DFT results

amorphous GeSe2, reaction Ge-Se + HBr → Ge-Br + H-Se of one molecule with one Ge-Se bond, at one 2.39 Å bond picked for a low transition state, with the attacked Ge bonded to 4 Se, and the leaving Se to 2 Ge at an angle of 103° to the bond by transition-state theory on r2SCAN+rVV10 (remark: not checked against measurements; a learned potential made the glass; may be several orders of magnitude too high; the highest of 3 saddles; a higher saddle may lie on the way; counted from a lower form of the glass; no tunnelling or back reaction) -> log₁₀ k_eff (effective rate per bond in s⁻¹, equilibrium with 1 bar gas, 25 °C) 2.1
SiO2 (amorphous, free surface OH: 1.4 nm⁻²), etch step (*O)2SiF2 + HF(g) + H2O(g) → (*O)SiF3 + *OH + H2O(g) (HF breaking the Si-O back bond, with H2O as the proton's relay; once the site has reacted with 1 HF), Si site with initial bond lengths Si-F 1.58, 1.58 Å and Si-O 1.59, 1.60 Å, breaking the 1.60 Å bond, 1.45 nm² cell by r2SCAN+rVV10 (remark: not checked against measurements; a better way to the gas may need less; one patch of a glass that a learned potential made; one site of one small amorphous model; the surface is metastable, as it has a lower form) -> desorption energy of the gas-phase product 1.21 eV
dissociation of adsorbed Ru(dmpd)2 into adsorbed Ru(CH3C(CH)CHC(CH2)CH3)(dmpd) and adsorbed H on Ru(0001) carrying 7.5 preadsorbed CO per nm², 1.59 nm² cell, dmpd: 2,4-dimethylpentadienyl by harmonic transition-state theory on RPBE//rev-vdW-DF2 (remark: any barrier to entering the layer is left out; may be too fast, as any rise to the separated fragments isn't counted) -> decadic logarithm of the reactive sticking coefficient at 300 °C in the absence of blocking by the layer -36.4
In-Ga-O in the amorphous phase (In:Ga at. ratio 1:2), O atom (bonded to 1 In and 3 Ga at 1.86 to 2.23 Å), defect-free, melt-quenched sample 8 by DFT-r2SCAN (remark: such values missed their lab check; a learned potential made the glass) -> oxygen-17 quadrupolar coupling C_Q 2.47 MHz, quadrupole asymmetry parameter η 0.54
the gas-phase dissociative electron attachment e⁻ + MoF5(NiPr2) → MoF5 + NiPr2⁻ by r2SCAN-D4//ωB97X-D3(BJ) (remark: not checked against measurements) -> minimum energy thermochemically required for the reaction at 0 K 1.53 eV
SiO2 on Si(001) (model 3), O atom (bonded to 2 Si at 1.64 Å with an angle of 129°; 2.5 Å from the defect's centre; 1.8 Å into the Si from the interface) at a regular Si-Si bond with added NH (charge 0; 1.2 Å into the Si from the interface) in a stack by r2SCAN ΔSCF on HSE06 geometries (remark: atoms' shifts narrowly missed their lab check; one small model of the interface; includes this model's interface dipole) -> O 1s core-level shift with respect to the mean binding energy in the interior of a-SiO2 without the defect -1.47 eV
InGaZnO4 [P2/m], Li on Zn's site next to Mg on Zn's site, Ga and Zn ordered in rows, charge 0, spin 1/2, about C1 symmetry, nucleus: O with 2 Ga at 1.86 to 2.11 Å and 2 Zn at 2.03 to 2.04 Å, 2.65 Å from the atom with the most spin by r2SCAN on HSE06 geometries (remark: in a test radical the isotropic part was over 25% off the all-electron value) -> a_iso(¹⁷O) -6.21 MHz, ¹⁷O anisotropic HFCC A_aniso (A∥ = A_iso + 2A_aniso) -11.5 MHz
amorphous phase of In-Ga-Zn-O with 1:1:4 cation stoichiometry, O atom (bonded to 4 Zn; 3.85 Å from the defect) at interstitial H (charge -1; as a hydroxyl; nearest metals Zn at 2.3 Å, Zn at 2.5 Å, Zn at 2.5 Å, Zn at 2.6 Å and Zn at 2.9 Å) by DFT-r2SCAN (remark: such values missed their lab check; a learned potential made the glass; metals trap two of the electrons, and in HSE06 such forms are almost never as stable as charge +1; includes a lasting rearrangement of the glass) -> oxygen-17 quadrupolar coupling C_Q 2.79 MHz, quadrupole asymmetry parameter η 0.33